DFT results

dry ice (CO<sub>2</sub>), at p = 4 GPa
functional: rVV10
calculated smallest direct gap: 6.815 eV